DFT results

compound; space group; case; experiment; functional; static εr
orthorhombic LaLuO3; Pnma; +2% (001) biaxial strain, out-of-plane dimension fixed; unstrained LaLuO3 (perovskite, Pnma): static permittivity = 22 (single crystal); DFT-PBEsol; 39